Calculated properties

When Ir1 Ru3 (No. 194) is calculated with r2SCAN+rVV10, the mean density of states in a window of roughly ±0.2 eV centred on EF is 0.830 states/eV per atom.
When the (1 0 0) surface plane of Ta4 W1 (No. 87) (3.6 Å thick layer) is calculated with GAM, the mean density of states in a window of roughly ±0.2 eV centred on EF is 1.365 states/eV per atom.
When Al1 Ti2 (No. 194) is calculated with DFT-LDA, the mean density of states in a window of roughly ±0.2 eV centred on EF is 1.168 states/eV per atom.
When Bi1 C1 Y3 (No. 127) is calculated with DFT-LDA, the mean density of states in a window of roughly ±0.2 eV centred on EF is 0.670 states/eV per atom.
When Hf1 Pd4 Sc3 (No. 166) is calculated with GGA-PBEsol, the mean density of states in a window of roughly ±0.2 eV centred on EF is 0.742 states/eV per atom, the VRH shear modulus G is 41.43 GPa, the VRH-averaged elastic modulus E is 112.2 GPa, the elastic stiffness coefficient c11 is 189.8 GPa, the elastic stiffness coefficient c12 is 107.1 GPa and the elastic stiffness coefficient c13 is 93.23 GPa.
When the (0 1 0) surface plane of Al3 Co1 Cu1 Rh1 (No. 38) (4.1 Å thick layer) is calculated with r2SCAN meta-GGA, the mean density of states in a window of roughly ±0.2 eV centred on EF is 0.564 states/eV per atom.
We ran r2SCAN meta-GGA on the (1 1 0) surface plane of In1 Ni1 Sc2 (No. 123) (6.7 Å thick layer) (remark: doubtful) and found that its mean density of states in a window of roughly ±0.2 eV centred on EF is 0.706 states/eV per atom.
When the (010) surface of Ir5Pt (Cmmm) (5.8 Å film) is calculated with HSE06 hybrid DFT, the mean density of states in a window of roughly ±0.2 eV centred on EF is 1.020 states/eV per atom.
When the (0 0 1) surface plane of Ag1 Sr2 (No. 12) (15.0 Å thick layer) is calculated with GGA-PBEsol, the mean density of states in a window of roughly ±0.2 eV centred on EF is 0.831 states/eV per atom.
When the (001) surface of CuPSe (Pnma) (8.0 Å film) is calculated with HSE06 hybrid DFT, the mean density of states in a window of roughly ±0.2 eV centred on EF is 0.482 states/eV per atom.
We ran SCAN+rVV10 on the (1 1 0) surface plane of Ba1 Sr2 Zn1 (No. 99) (11.4 Å thick layer) (remark: doubtful) and found that its mean density of states in a window of roughly ±0.2 eV centred on EF is 1.260 states/eV per atom.
We ran GGA-PBEsol on the (0 0 1) surface plane of Ga2 Ge1 Sr2 (No. 12) (10.5 Å thick layer) and found that its mean density of states in a window of roughly ±0.2 eV centred on EF is 0.459 states/eV per atom.
When a film with its surfaces parallel to the (10-11) planes of Ag2 Pt1 (~11 Å thick ({511} of the parent cubic lattice), outermost Ag replaced by Cu) is calculated with HSE06 hybrid DFT, the mean density of states in a window of roughly ±0.2 eV centred on EF is 0.288 states/eV per atom.
When the (1 0 0) surface plane of Ag4 Al2 La1 (No. 139) (10.4 Å thick layer) is calculated with HSE06 hybrid DFT (remark: doubtful), the mean density of states in a window of roughly ±0.2 eV centred on EF is 0.406 states/eV per atom.
When the (001) surface of YbNiGa (Pnma) (7.3 Å film) is calculated with SOGGA (remark: doubtful), the mean density of states in a window of roughly ±0.2 eV centred on EF is 0.614 states/eV per atom.
We ran HSE06 hybrid DFT on Mo3 Ti2 (No. 166) and found that its mean density of states in a window of roughly ±0.2 eV centred on EF is 0.798 states/eV per atom.